{"formula": "ScNbSi2(110) surface", "sg": "Pmn2_1, orthorhombic", "case": "9.8 Å thick", "xc": "PBE", "surface energy [J/m2]": 1.74}
{"formula": "BaHfN2", "sg": "R3m", "case": "(11-20) surface, 3.6 Å film", "xc": "PBE", "remark": "doubtful: it includes the strain energy of another functional's geometry", "surface energy [J/m2]": 0.43}
{"formula": "ordered In0.2Al0.8Sb(11-20) surface", "sg": "R3m, rhombohedral", "case": "4.5 Å thick", "xc": "r²SCAN", "remark": "doubtful: it includes the strain energy of another functional's geometry", "surface energy [J/m2]": 0.48}
{"formula": "HfFeSe(110) surface", "sg": "F-43m, cubic", "case": "8.1 Å thick", "xc": "PBEsol", "remark": "doubtful", "surface energy [J/m2]": 1.62}
{"formula": "ordered In0.8Al0.2P0.6Sb0.4(010) surface", "sg": "Cm, monoclinic", "case": "4.3 Å thick", "xc": "revPBE+D3(BJ)", "remark": "doubtful: it includes the strain energy of another functional's geometry", "surface energy [J/m2]": 0.68}
{"formula": "TiNbO4(010) surface", "sg": "Cmmm, orthorhombic", "case": "6.8 Å thick", "xc": "PBE", "remark": "doubtful: it includes the strain energy of another functional's geometry", "surface energy [J/m2]": 0.52}
{"formula": "zinc silicon nitride (ZnSiN2)", "sg": "P3m1, trigonal", "case": "(11-20)-oriented surface, 7.7 Å thick", "xc": "RPBE", "remark": "doubtful: it includes the strain energy of another functional's geometry", "surface energy [J/m2]": 0.92}
{"formula": "orthorhombic perovskite calcium manganese oxide(100) surface", "case": "10.6 Å thick", "xc": "SevenNet-0 (machine-learned potential)", "remark": "not the ground state", "surface energy [J/m2]": 0.92}
{"formula": "ordered PbS0.5Se0.5(11-20) surface", "sg": "R-3m, rhombohedral", "case": "4.2 Å thick", "xc": "LDA", "remark": "doubtful: it includes the strain energy of another functional's geometry", "surface energy [J/m2]": 0.43}
{"formula": "ZrSiC2", "sg": "R3m", "case": "(11-20) surface, 9.9 Å film", "xc": "LDA", "remark": "doubtful: it includes the strain energy of another functional's geometry", "surface energy [J/m2]": 1.51}
{"formula": "Cd2HgSeTe2", "sg": "Imm2", "case": "(010) surface, 4.6 Å film", "xc": "LDA", "remark": "doubtful: it includes the strain energy of another functional's geometry", "surface energy [J/m2]": 0.34}
{"formula": "diindium trisulfide (In2S3)", "sg": "R-3c, rhombohedral", "case": "(0001)-oriented surface, 11.9 Å thick", "xc": "PET-OMAD-S (machine-learned potential)", "surface energy [J/m2]": 0.16}
{"formula": "rock-salt TiN", "sg": "Fm-3m", "case": "(001) surface, 16.8 Å film", "xc": "MEAM (force field)", "surface energy [J/m2]": 1.30}
{"formula": "Sc5InN6(010) surface", "sg": "Cmmm, orthorhombic", "case": "13.7 Å thick", "xc": "PBE", "surface energy [J/m2]": 1.14}
{"formula": "FeAsS", "sg": "P21/c", "case": "(001) surface, 10.7 Å film", "xc": "PET-OMat-S (machine-learned potential)", "surface energy [J/m2]": 0.99}
{"formula": "NbVO5", "sg": "Cm", "case": "(010) surface, 5.6 Å film", "xc": "PBEsol", "surface energy [J/m2]": 0.54}